First-principles data

* lone Co ad-atom on Ru(0001): transition-state theory on PBEsol with r2SCAN+rVV10's prefactor (remark: the same calculation in r2SCAN+rVV10 missed its lab check on barriers) hopping rate per path in the easiest direction at 25 °C 1.1e+07 s⁻¹, hopping rate per path in the easiest direction at 100 °C 1.4e+08 s⁻¹, hopping rate per path in the easiest direction at 250 °C 2.3e+09 s⁻¹, hopping rate per path in the easiest direction at 400 °C 1.1e+10 s⁻¹
* gas-phase reaction Zn(OtBu)2 + NH3 → Zn(NH2)(OtBu) + tBuOH: PBE0-D3(BJ) (remark: not checked against measurements) reaction enthalpy ΔHr at T = 298 K 17.6 kJ/mol, reaction entropy ΔSr (298 K, 1 bar) 32 J/(mol K)
* melt-quenched amorphous InGaZnO4 (quench rate 3 K/ps), O atom (bonded to 2 In, 1 Ga and 1 Zn; 2.71 Å from the defect) at interstitial H (charge -1; as H on metal; nearest metals Zn at 1.6 Å, Zn at 1.9 Å, In at 2.5 Å, Zn at 2.7 Å and In at 2.8 Å): HSE06 on r2SCAN geometries (remark: such values missed their lab check; a learned potential made the glass; usually not the lowest form at this charge; includes a lasting rearrangement of the glass; the sign means little, as η is near 1) electric quadrupole coupling constant C_Q of the O-17 nucleus -2.52 MHz
* Si3N4(0001) (β phase, NH2: 6.0 nm⁻², NH: 6.0 nm⁻²), O atom (in a molecule with no bond to the surface; bonded to C; accepting an H bond from N) of intact adsorbed HCOOH, coverage 0.67 per nm²: r2SCAN on r2SCAN+rVV10 geometries ground-state Bader charge of O -1.22 e, q_Bader(O) with the core hole (hole charge included) -0.68 e, adsorbate's uptake of Bader electrons in response to core ionisation (overstates the charge transfer) 0.11
* AlN(0001), with NH2 on three in four of the top Al atoms and NH3 on the rest, after replacing 3.0 NH2 per nm² by Cl, 1.00 nm² cell: r2SCAN+rVV10 (remark: the polar slab has an unscreened field) N_broken (back bonds, per cell) 0.0
* gaseous SiEtCl3, name: trichloro(ethyl)silane: ωB97M-V//ωB97X-D3(BJ) C 2p weight in the hole orbital created by vertical ionization 41 %, Cl 3p weight in the hole orbital created by vertical ionization 41 %, H 1s weight in the hole orbital created by vertical ionization 10 %, rms radius of the hole orbital for vertical ionization 2.2 angstrom
* amorphous 1:1:4 indium-gallium-zinc oxide, Zn atom (bonded to 4 O at 1.91 to 2.03 Å), defect-free, quenched sample 2: HSE06 on r2SCAN geometries (remark: such values missed their lab check; a learned potential made the glass) C_Q (e²qQ/h) of ⁶⁷Zn -22.6 MHz
* amorphous 4:2:3 indium-gallium-zinc oxide, O atom (neighbours Ga at 1.82 Å (which has 4 O), Ga at 1.85 Å (4 O), In at 2.07 Å (5 O); 2.33 Å from the defect) at an O vacancy (charge +2; the missing O was bonded to 2 In, 1 Ga and 1 Zn; nearest metals Ga at 2.0 Å, In at 2.1 Å, In at 2.5 Å, Zn at 2.6 Å and Zn at 3.2 Å): r2SCAN with a full core hole (remark: such values missed their lab check; a learned potential made the glass) O K-edge absorption onset shift relative to the same atom without the defect 0.13 eV, O K-edge absorption centroid shift relative to the same atom without the defect 0.39 eV
* gas-phase dissociative electron attachment e⁻ + InMe(NEt2) → In(NEt2)⁻ + CH3: ωB97M-V//ωB97X-D3(BJ) (remark: not checked against measurements) thermodynamic energy threshold E_thr at 0 K 0.73 eV
* Cl at the Σ5 (210)[001] symmetric tilt grain boundary in bcc Mo, substituting for Mo, 1.13 solute atoms per nm²: r²SCAN shortest Cl–Mo interatomic distance 2.42 angstrom, Bader charge of the Cl solute -0.90 e, solute-induced expansion normal to the boundary (relative to the clean boundary) -0.01 angstrom
* isolated Co adatom at the A step of stepped Al(111) (square microfacet): transition-state theory on RPBE with r2SCAN+rVV10's prefactor (remark: the same calculation in r2SCAN+rVV10 missed its lab check on barriers; the adatom is metastable, as it's lower once it enters or rearranges the surface) jump rate per path over the step edge to the lower terrace at 25 °C 0.082 s⁻¹, jump rate per path over the step edge to the lower terrace at 100 °C 44 s⁻¹, jump rate per path over the step edge to the lower terrace at 250 °C 58000 s⁻¹, jump rate per path over the step edge to the lower terrace at 400 °C 3.1e+06 s⁻¹
* gas-phase reaction Li(OEt) → LiH + MeCHO: ωB97M(2)//PBE0-D3(BJ) (remark: not checked against measurements; the saddle lies below the separated products) Δ‡H at 298 K (one step) 135.1 kJ/mol
* amorphous In2O3 (a-In2O3), O atom (bonded to 4 In; 3.11 Å from the defect) at an O vacancy holding one H (charge +1; as H on metal; the missing O was bonded to 4 In; nearest metals In at 2.0 Å, In at 2.5 Å, In at 2.6 Å, In at 3.0 Å and In at 3.7 Å): r²SCAN (remark: such values missed their lab check; a learned potential made the glass; the sign means little, as η is near 1) electric quadrupole coupling constant C_Q of the O-17 nucleus -3.10 MHz, asymmetry parameter of the nuclear quadrupole interaction 0.95
* amorphous SiO2 with 4.1 OH/nm², band of the antisymmetric deformation of CH3 bonded to Si (4 modes per cell) at the reacting site after the step O-H* + SiMe3Cl → O-SiMe2Cl* + CH4, 1.5 nm² cell: PBEsol (remark: not checked against measurements; one small patch, and a learned potential made the glass; the product may have lower forms) infrared intensity per cell for polarization perpendicular to the surface 9.5 km/mol
* the gas-phase reaction cyclo[CH2CH2CH2CH2CH2CH2CHCH] → cyclo[CH2CH2CH2CH2CHCHCHCH] + H2: transition-state theory on ωB97M-V//PBE0-D3(BJ) with Lindemann falloff (remark: this method missed its lab check on main-group rates) common logarithm of the gas-phase rate coefficient in s⁻¹ at 300 °C, N2 pressure 100 Pa -12.7
* gaseous CHBr, name: bromomethylene: ωB97M-V//ωB97X-D3(BJ) C 2p AO contribution to the excess-electron MO (optimized anion) 86 %, Br 4p AO contribution to the excess-electron MO (optimized anion) 12 %, RMS radius of the excess-electron orbital in the relaxed anion 1.5 angstrom
* the gas-phase ion-pair formation e⁻ + RuCpH(CO) → RuH(CO)⁺ + Cp⁻ + e⁻: ωB97M-V//ωB97X-D3(BJ) (remark: not checked against measurements) thermodynamic energy threshold E_thr at 0 K 9.85 eV
* amorphous HfO2 with 6.7 OH/nm², reaction O-H* + Hf(MeCp)2Me(OMe) → O-Hf(MeCp)2(OMe)* + CH4 (Hf(MeCp)2Me(OMe) = methoxo(methyl)bis(methylcyclopentadienyl)hafnium) at a full inhibitor layer of butanethiol (bound by BuSH + OH* → C4H9S* + H2O; 3.3 per nm²), 1.19 nm² cell, gas at 10 Pa: transition-state theory on ωB97M-V//r2SCAN+rVV10 (remark: not checked against measurements; a surface atom is drawn up, over an unknown barrier; an unconfirmed saddle; one patch of a glass that a learned potential made; the separated products may be too high; with estimated vibrations) log10 of net reaction events per site per second at 150 °C, disregarding competing reactions -23.2, log10 of net reaction events per site per second at 250 °C, disregarding competing reactions -19.7, log10 of net reaction events per site per second at 350 °C, disregarding competing reactions -17.3
* extra S atom at an interstitial site inside free-standing Janus monolayer MoSSe in the 2H phase: HSE06 (remark: the same atoms are lower as another defect; not checked against measurements) E_f^0 referenced to α-sulfur 5.18 eV
* H atom elimination from SiH3(NSi2H6) upon gas-phase electron capture to leave the SiH2(NSi2H6)⁻ anion: PBE0-D3(BJ)//ωB97X-D3(BJ) (remark: not checked against measurements) thermodynamic energy threshold E_thr at 0 K 2.03 eV
* polar dissociation of an isolated TaH2Cl3 molecule to TaHCl3⁺ and H⁻ by electron impact: r2SCAN-D4//ωB97X-D3(BJ) (remark: not checked against measurements) thermodynamic energy threshold E_thr at 0 K 9.20 eV
* amorphous TiO2 with 4.1 OH per nm², reaction [C2H3O2]* + TiCl4 → Cl* + [C2H3O2]TiCl3* at a full inhibitor layer of acetic acid (bound by AcOH + OH* → C2H3O2* + H2O; 4.1 per nm²), less one molecule per cell,, 1.46 nm² cell, gas at 10 Pa: transition-state theory on r2SCAN+rVV10 (remark: not checked against measurements; one patch of a glass that a learned potential made; with estimated vibrations) log10 of the forward prefactor in s⁻¹ at 250 °C, with the adsorbed state as the initial state 13.1, log10(k/s⁻¹) from the adsorbed state at 250 °C 2.1
* interstitial molecular O2 in amorphous indium gallium oxide (In:Ga = 3:1), charge -1, as a superoxide ion, with O bonded to In at 2.50 Å, and O bonded to In at 2.18 Å: r²SCAN (remark: a learned potential made the glass; in a larger cell the conduction band may take its electrons) internuclear separation of the bonded O–O pair 1.320 angstrom, highest harmonic vibrational frequency of the defect atoms (host fixed) 1168 1/cm, mean q_Bader of that O -0.39 e
* (2×1) phase of F-covered Si(001), reaction H2(g) + F* → H* + HF(g) (exchange with a surface group; the two bonds swap partners) at a surface Si atom, 2.36 nm² cell: transition-state theory on r2SCAN+rVV10 (remark: not checked against measurements) base-10 logarithm of the per-site rate (s⁻¹, per free site) of barrier crossing from the gas at 1 Torr and 400 °C -10.9, base-10 logarithm of the per-site rate (s⁻¹, per free site) of barrier crossing from the gas at 1 Torr and 600 °C -7.5, base-10 logarithm of the per-site rate (s⁻¹, per free site) of barrier crossing from the gas at 1 Torr and 800 °C -5.3, base-10 logarithm of the per-site rate (s⁻¹, per free site) of barrier crossing from the gas at 1 Torr and 1000 °C -3.8